crystal, case, method, remark, ΔGRC relative to isolated reactants (T = 25 °C) [kJ mol⁻¹], "ΔG‡ relative to separated reactants (Si-O forming, Si-F breaking, H transfer, 25 °C) [kJ mol⁻¹]", Gibbs free energy of the product complex relative to the separated reactants at 25 °C [kJ mol⁻¹]
the aqueous cleavage of the Si-F bond of Si(SiH3)3-F (a cluster model of silicon after a halogen's etch) by acid hydrolysis with H3O⁺, "no further explicit waters, etchant at 1 mol/L, direct path with no adduct", PBE0-D3(BJ)/SMD//B3LYP-D4, "this method missed its lab check; with so few waters the separated reactants lie too high, so the etchant seems too reactive", 17.7, 180.7, 65.0